{"formula": "amorphous In-Ga-Zn oxide (In:Ga:Zn = 1:3:6)", "case": "Zn atom (neighbours O at 1.92, 1.93, 1.99 and 2.08 Å; nearest metal Zn at 2.84 Å; 4.91 Å from the defect) at an O vacancy holding one H (charge 0; as H on metal; the missing O was bonded to 1 Ga and 3 Zn; nearest metals Ga at 1.8 Å, Zn at 1.9 Å, Zn at 2.4 Å, Zn at 2.7 Å and Ga at 2.9 Å)", "xc": "LAK on r2SCAN geometries", "remark": "not checked against measurements; a learned potential made the glass; it may ionize in a larger cell; the isotropic part lacks core polarization; this form is never the stable one in HSE06", "a_iso(⁶⁷Zn) [MHz]": 22.0, "smallest-magnitude principal value of the ⁶⁷Zn hyperfine tensor [MHz]": 20.9, "principal ⁶⁷Zn HFCC (middle in magnitude) [MHz]": 21.4, "largest-magnitude principal component of the zinc-67 hyperfine interaction [MHz]": 23.7}
{"formula": "amorphous ternary oxide containing gallium and zinc in a mole ratio of 1 to 1", "case": "Zn atom (neighbours O at 1.93, 1.95, 1.98 and 2.11 Å; H at 2.21 Å; nearest metal Ga at 2.98 Å; 2.21 Å from the defect) at interstitial H (charge 0; as H on metal; nearest metals Zn at 1.8 Å, Zn at 1.9 Å, Zn at 2.2 Å, Zn at 2.6 Å and Zn at 2.8 Å)", "xc": "HSE06 on r2SCAN geometries", "remark": "a learned potential made the glass; the structure isn't a minimum in HSE06; the isotropic part lacks core polarization; this form is never the stable one in HSE06", "a_iso(⁶⁷Zn) [MHz]": -19.3, "smallest-magnitude principal value of the ⁶⁷Zn hyperfine tensor [MHz]": -16.6, "principal ⁶⁷Zn HFCC (middle in magnitude) [MHz]": -20.0, "largest-magnitude principal component of the zinc-67 hyperfine interaction [MHz]": -21.3}